First-principles data

At the r2SCAN level, Mg2InSn2 (Cmmm) shows a product of resistivity and electron mean free path along the least favourable axis of 11.8 ×10⁻¹⁶ Ω m².
At the r2SCAN level, BaPd5Sn3 (Cmcm, #63) shows a product of resistivity and electron mean free path along the least favourable axis of 30.9 ×10⁻¹⁶ Ω m².
According to r2SCAN, Ca2Ni3AuGe4 (P-4m2) has a product of resistivity and electron mean free path along the least favourable axis of 30.3 ×10⁻¹⁶ Ω m².
According to r2SCAN, Y2Au6Zn (P-3m1) has a product of resistivity and electron mean free path along the least favourable axis of 15.9 ×10⁻¹⁶ Ω m².